## PdPt4Fe5 in Pmmm
MACE-MPA-0 (machine-learned potential) results
softest optical mode frequency at q = 0 (negative if unstable): 45.68 cm⁻¹

## Pd2Ni3Rh in P4/mmm
MACE-MPA-0 (machine-learned potential) results
softest optical mode frequency at q = 0 (negative if unstable): 87.78 cm⁻¹

## SnCoCuS4 in Imma
PBEsol results
softest optical mode frequency at q = 0 (negative if unstable): 72.17 cm⁻¹

## Fe3Pt2Ni in P3m1
SevenNet-l3i5 (machine-learned potential) results
softest optical mode frequency at q = 0 (negative if unstable): 42.02 cm⁻¹

## AgK5O2Po in P4/mmm
PET-MAD-S 1.6 (machine-learned potential) results
softest optical mode frequency at q = 0 (negative if unstable): 53.36 cm⁻¹

## Ga2MgSr2As4 in C2/m
MACE-MPA-0 (machine-learned potential) results
softest optical mode frequency at q = 0 (negative if unstable): 34.37 cm⁻¹

## FeAu7 in Fm-3m
MACE-MPA-0 (machine-learned potential) results
softest optical mode frequency at q = 0 (negative if unstable): 28.40 cm⁻¹

## C18H16Cl2N4O2Te2 in P-1
rVV10 results
softest optical mode frequency at q = 0 (negative if unstable): 45.65 cm⁻¹

## AsSeF in P63mc
WC results
softest optical mode frequency at q = 0 (negative if unstable): 22.90 cm⁻¹

## Ru5Rh4 in I4/mmm
PET-OMat-S (machine-learned potential) results
softest optical mode frequency at q = 0 (negative if unstable): 144.0 cm⁻¹

## C9H10P2 in P21
rVV10 results
softest optical mode frequency at q = 0 (negative if unstable): 33.59 cm⁻¹

## AgSbS16F6 in C2/c, at 0.5 GPa
PET-OMAD-S+D3(BJ) (machine-learned potential) results
softest optical mode frequency at q = 0 (negative if unstable): -27.35 cm⁻¹

## AlIr4Nb in F-43m
HSE06 results
softest optical mode frequency at q = 0 (negative if unstable): -135.7 cm⁻¹

## lead thiosilicate (Pb2SiS4) in P21/m
PET-OMat-S (machine-learned potential) results
softest optical mode frequency at q = 0 (negative if unstable): -72.12 cm⁻¹

## Ga2Fe2Ca2C in C2/m
PET-OMat-S (machine-learned potential) results
softest optical mode frequency at q = 0 (negative if unstable): 104.5 cm⁻¹

## Ga3CoTi4 in P4/mmm
PET-OMat-S (machine-learned potential) results
softest optical mode frequency at q = 0 (negative if unstable): 69.02 cm⁻¹

## Pt5Ir4 in I4/mmm
PET-OMat-S (machine-learned potential) results
softest optical mode frequency at q = 0 (negative if unstable): 93.51 cm⁻¹

## InIrNbLi in F-43m
PBEsol results
softest optical mode frequency at q = 0 (negative if unstable): 171.2 cm⁻¹

## GeSSe in P63mc
rev-vdW-DF2 results
softest optical mode frequency at q = 0 (negative if unstable): 31.48 cm⁻¹

## C5H5NSe3 in P-1
r2SCAN+D3(BJ) results
softest optical mode frequency at q = 0 (negative if unstable): 24.56 cm⁻¹

## PdPbCl6 in R-3m
LDA results
remark: doubtful: it relaxed to a cell whose proportions differ from the given one's by over 8%
softest optical mode frequency at q = 0 (negative if unstable): -82.24 cm⁻¹

## Ba2ZrNbO6 in P4/mmm
SevenNet-l3i5 (machine-learned potential) results
softest optical mode frequency at q = 0 (negative if unstable): 72.96 cm⁻¹

## Pb5SO8 in P21/c, +2% biaxial strain in the (001) plane
PBEsol results
softest optical mode frequency at q = 0 (negative if unstable): 23.95 cm⁻¹

## AmI3 in P63/m
r2SCAN results
remark: doubtful
softest optical mode frequency at q = 0 (negative if unstable): 28.37 cm⁻¹